Computed values

[PBE] rock-salt TiN (space group Fm-3m), (001) surface, 10.6 Å film: mean nearest-neighbour distance = 2.081 Å, film thickness measured between the outermost atomic centers = 8.629 Å, minimum atomic pair distance r_min = 2.011 Å
[PBE] InP, (110) thin film, ≈13 Å thick, P → As substitution at the outermost P sites: mean nearest-neighbour distance = 2.570 Å, out-of-plane distance between the outermost atoms = 11.31 Å, distance from a substituted site to the nearest host atom in the film = 2.617 Å
[PBEsol] In2PBr (space group Pmn21), (100) surface, 6.2 Å film: mean nearest-neighbour distance = 2.697 Å, film thickness measured between the outermost atomic centers = 5.443 Å, minimum atomic pair distance r_min = 2.651 Å
[PBEsol] hexagonal HfN (space group P6₃/mmc), (101̄0) facet, 8.1 Å slab: mean nearest-neighbour distance = 2.199 Å, film thickness measured between the outermost atomic centers = 6.792 Å, minimum atomic pair distance r_min = 2.165 Å
[PBEsol] orthorhombic FeAlF₅ (space group Immm), (100) facet, 9.0 Å slab: mean nearest-neighbour distance = 1.811 Å, film thickness measured between the outermost atomic centers = 7.718 Å, minimum atomic pair distance r_min = 1.722 Å
[PBEsol] Sc3In2N5 (space group I4/mmm), (110) surface, 6.8 Å film: mean nearest-neighbour distance = 2.211 Å, film thickness measured between the outermost atomic centers = 4.667 Å, minimum atomic pair distance r_min = 2.149 Å
[PBEsol] rhombohedral Cs₃RbBr₂I₂ (space group R3̄m), (101̄0) facet, 6.0 Å slab: mean nearest-neighbour distance = 3.459 Å, film thickness measured between the outermost atomic centers = 7.705 Å, minimum atomic pair distance r_min = 3.186 Å
[r2SCAN] trigonal Al₂NP (space group P3m1), (112̄0) facet, 8.7 Å slab: mean nearest-neighbour distance = 1.973 Å, film thickness measured between the outermost atomic centers = 7.999 Å, minimum atomic pair distance r_min = 1.797 Å
[PBEsol] MgCdTe2 (space group P3m1), (11-20) surface, 6.9 Å film: mean nearest-neighbour distance = 2.746 Å, film thickness measured between the outermost atomic centers = 4.959 Å, minimum atomic pair distance r_min = 2.720 Å
[PBE] trigonal TiWN (space group P3m1), (112̄0) facet, 6.0 Å slab: mean nearest-neighbour distance = 2.016 Å, film thickness measured between the outermost atomic centers = 4.405 Å, minimum atomic pair distance r_min = 1.984 Å
[PBE] tetragonal Sc₂CN (space group P4/mmm), (110) facet, 6.9 Å slab: mean nearest-neighbour distance = 2.248 Å, film thickness measured between the outermost atomic centers = 4.649 Å, minimum atomic pair distance r_min = 2.178 Å
[PBEsol] WMoSi4 (space group I41/amd), (001) surface, 11.7 Å film: mean nearest-neighbour distance = 2.548 Å, film thickness measured between the outermost atomic centers = 10.24 Å, minimum atomic pair distance r_min = 2.505 Å
[rev-vdW-DF2] trigonal CoSO (space group P3m1), isolated sheet, 1 ML: mean nearest-neighbour distance = 2.014 Å, out-of-plane distance between the outermost atoms = 2.344 Å, cell parameter a = 2.929 Å
[PBE] body-centered cubic K, (110) facet, 11.2 Å slab: mean nearest-neighbour distance = 4.539 Å, film thickness measured between the outermost atomic centers = 7.441 Å, minimum atomic pair distance r_min = 4.539 Å
[PBE] sinoite (Si₂N₂O), (110) facet, 4.7 Å slab: mean nearest-neighbour distance = 1.642 Å, film thickness measured between the outermost atomic centers = 3.116 Å, minimum atomic pair distance r_min = 1.613 Å
[PBEsol] Sr (space group Im-3m), (311) surface, 5.1 Å film: mean nearest-neighbour distance = 3.958 Å, film thickness measured between the outermost atomic centers = 3.834 Å, minimum atomic pair distance r_min = 3.830 Å
[PBEsol] tetragonal Co₃Cu (space group I4/mmm), (100) facet, 3.5 Å slab: mean nearest-neighbour distance = 2.345 Å, film thickness measured between the outermost atomic centers = 2.277 Å, minimum atomic pair distance r_min = 2.320 Å
[PBE] FeNi (space group R-3m), (11-20) surface, 8.8 Å film: mean nearest-neighbour distance = 2.443 Å, film thickness measured between the outermost atomic centers = 7.485 Å, minimum atomic pair distance r_min = 2.407 Å
[PBEsol] rhombohedral PtCu₄ (space group R3̄m), (101̄1) facet, 4.5 Å slab: mean nearest-neighbour distance = 2.434 Å, film thickness measured between the outermost atomic centers = 3.663 Å, minimum atomic pair distance r_min = 2.389 Å
[PBEsol] C11b WSi₂, (110) facet, 9.1 Å slab: mean nearest-neighbour distance = 2.523 Å, film thickness measured between the outermost atomic centers = 6.901 Å, minimum atomic pair distance r_min = 2.494 Å
[r2SCAN] MgTiO3 (space group C2/m), (001) surface, 12.7 Å film: mean nearest-neighbour distance = 1.903 Å, film thickness measured between the outermost atomic centers = 10.58 Å, minimum atomic pair distance r_min = 1.754 Å
[PBEsol] orthorhombic ordered Zr₀.₅Ti₀.₅O₂ (space group Pmn2₁), (100) facet, 3.9 Å slab: mean nearest-neighbour distance = 1.836 Å, film thickness measured between the outermost atomic centers = 2.453 Å, minimum atomic pair distance r_min = 1.807 Å
[PBE+D3(BJ)] β-PbO (space group Pbcm), sheet, 1 layer: mean nearest-neighbour distance = 2.248 Å, out-of-plane distance between the outermost atoms = 2.725 Å, cell parameter a = 4.785 Å, b-axis lattice constant = 5.617 Å
[r2SCAN] orthorhombic TiIrSi₂ (space group Pmc2₁), (010) facet, 9.3 Å slab: mean nearest-neighbour distance = 2.390 Å, film thickness measured between the outermost atomic centers = 8.743 Å, minimum atomic pair distance r_min = 2.304 Å